formula & space group & method & result \\
\hline
Ag2SnSeSTe & No. 9 & PBEsol & shear modulus (Hill average) 12.95 GPa; Young's modulus (Hill average) 35.79 GPa; highest zone-centre vibration of the computed cell 329.3 cm⁻¹; energy of mixing from Ag2SnSe2Te and Ag2SnS2Te in the Cmc21 structure -1.078 meV/atom; Poisson's ratio (Hill average) 0.382; longitudinal speed of sound in a polycrystal 3.420 km/s \\
AlVO$_{4}$ (aluminum vanadate) & C2/m, No. 12 & PBEsol & shear modulus (Hill average) 83.16 GPa; Young's modulus (Hill average) 214.7 GPa; Poisson's ratio (Hill average) 0.291; longitudinal speed of sound in a polycrystal 8.726 km/s; transverse speed of sound in a polycrystal 4.741 km/s; elastic Debye temperature 716.5 K \\
HfB & Cmcm & PET-OMAD-S (machine-learned potential) & shear modulus (Hill average) 133.6 GPa; Young's modulus (Hill average) 319.6 GPa; Poisson's ratio (Hill average) 0.196; longitudinal speed of sound in a polycrystal 5.347 km/s; transverse speed of sound in a polycrystal 3.288 km/s; elastic Debye temperature 462.8 K \\
MgZnHfO$_{4}$ (magnesium zinc hafnium oxide) & Imma, No. 74 & PET-OMat-S+D3(BJ) (machine-learned potential) & shear modulus (Hill average) 70.80 GPa; Young's modulus (Hill average) 183.1 GPa; Poisson's ratio (Hill average) 0.293; longitudinal speed of sound in a polycrystal 5.993 km/s; transverse speed of sound in a polycrystal 3.244 km/s; elastic Debye temperature 474.6 K \\